| formula | space group | case | experimental value | method | remark | result |
|---|---|---|---|---|---|---|
| TlSr2BiO5 | Immm | - | - | evGW0@r²SCAN | - | calculated minimum direct energy gap 3.737 eV |
| monoclinic C2H8FN4O4P | Cc, No. 9 | under 4.5 GPa | - | rVV10 | doubtful: the cell isn't fully relaxed | calculated minimum direct energy gap 4.771 eV |
| orthorhombic SrYAgSe3 | Cmcm, No. 63 | - | - | optB88-vdW | - | calculated minimum direct energy gap 1.696 eV |
| monoclinic ScAlO3 | P21/m, No. 11 | - | - | DFT (r2SCAN) | - | calculated minimum direct energy gap 5.599 eV |
| CsCuF6 | R-3 | +1.5% biaxial strain in the (10-10) plane | - | hybrid DFT (HSE06) | - | calculated minimum direct energy gap 2.966 eV; energy relative to the unstrained structure 0.648 meV per atom; mean in-plane stress (negative in compression) 0.391 GPa |
| triclinic Ba4SnGe3O12 | P1, No. 1 | (001) plane strained biaxially by -1% | - | r²SCAN0 | - | calculated minimum direct energy gap 5.776 eV |
| monoclinic SnGeSeTe | Pm, No. 6 | (001) plane strained biaxially by -1.5% | - | hybrid DFT (HSE06) | - | calculated minimum direct energy gap 1.001 eV |
| monoclinic Sr2Ag2ZrSe4S | Cm, No. 8 | - | - | hybrid DFT (HSE06) | - | calculated minimum direct energy gap 1.250 eV |
| Sb2STe2 | P2/m | +2% uniaxial strain along [010], other dimensions held | - | B3PW91 | - | calculated minimum direct energy gap 1.013 eV; median energy of optical transitions 2.655 eV |
| cubic H8P2ClF | F-43m, No. 216 | - | - | WC | - | calculated minimum direct energy gap 4.750 eV |
| PSF3 | Pmn21 | - | - | DD-r²SCANH | - | calculated minimum direct energy gap 8.883 eV |
| Ca2OS | I-42d | - | - | B1WC | - | calculated minimum direct energy gap 4.382 eV |
| cubic MgTiF6 | Fm-3m, No. 225 | - | - | revPBE0 | - | calculated minimum direct energy gap 7.577 eV |
| Al3B2As4Sb | Cm | - | - | GW (G0W0@r²SCAN) | - | calculated minimum direct energy gap 1.691 eV |
| Cu2MgCl4 | Aem2 | - | - | GFN1-xTB (tight binding) | - | calculated minimum direct energy gap 1.308 eV |
| orthorhombic Pb5STe2Se2 | Imm2, No. 44 | under uniaxial strain of +1.5% in the [010] direction | - | hybrid DFT (HSE06) | - | calculated minimum direct energy gap 0.837 eV |
| BaAu2SiS3Se | P1 | on the lattice of BaAg2SiS3Se | - | WC | - | calculated minimum direct energy gap 0.642 eV |
| double perovskite Sr2AlTaO6 | - | - | - | DFT (r2SCAN) | - | calculated minimum direct energy gap 4.114 eV |
| cubic CaSiO3 perovskite | Pm-3m, No. 221 | (001) plane strained biaxially by -0.75% | - | r²SCANh | - | calculated minimum direct energy gap 7.069 eV; energy relative to the unstrained structure 1.565 meV per atom; mean in-plane stress (negative in compression) -3.318 GPa |
| monoclinic Li2BaGeS3Se | Cm, No. 8 | - | - | SCAN | - | calculated minimum direct energy gap 2.300 eV |
| tetragonal K3AlF6 | I4/m, No. 87 | - | - | hybrid DFT (HSE06) | - | calculated minimum direct energy gap 8.762 eV |
| monoclinic C9H6CrO3 | P21/m, No. 11 | - | - | rVV10 | - | calculated minimum direct energy gap 2.992 eV |
| orthorhombic CsPbBr3 | Cmcm, No. 63 | under uniaxial strain of -2% in the [100] direction | - | revPBE0 | - | calculated minimum direct energy gap 4.570 eV |
| orthorhombic CBrN | Pmmn, No. 59 | (010) plane strained biaxially by +1.6% | - | HSE06+D3 | - | calculated minimum direct energy gap 6.529 eV; energy relative to the unstrained structure 0.814 meV per atom; mean in-plane stress (negative in compression) 0.406 GPa |
| H-type La2Si2O7 | P-1, No. 2 | - | - | AM05 | - | calculated minimum direct energy gap 4.746 eV |
| monoclinic Mg4ZnCdO6 | C2, No. 5 | under uniaxial strain of +1% in the [010] direction | - | HSE12 | - | calculated minimum direct energy gap 4.491 eV |
| orthorhombic PbMgSe2 | Amm2, No. 38 | - | - | hybrid DFT (HSE06) | - | calculated minimum direct energy gap 1.475 eV |
| orthorhombic SrCaTiO4 | Cmcm, No. 63 | using the SrCaGeO4 cell parameters | - | DD-r²SCANH | - | calculated minimum direct energy gap 4.176 eV |
| wurtzite ZnS | P63mc | started as wurtzite | band gap 3.91 eV (2H, 2 K, gap at Gamma) | optPBE-vdW | - | calculated minimum direct energy gap 2.019 eV |
| monoclinic TaNbO5 | Pm, No. 6 | under 10 GPa | - | GW (G0W0@PBE) | - | calculated minimum direct energy gap 4.540 eV |
| monoclinic As4Te5 | P21/m, No. 11 | under 1.5 GPa | - | r²SCAN+D3(BJ) | - | calculated minimum direct energy gap 0.808 eV |
| hexagonal RuN3O3Br | P63mc, No. 186 | using the FeN3O3Br cell parameters | - | HSE06+D3 | - | calculated minimum direct energy gap 2.138 eV |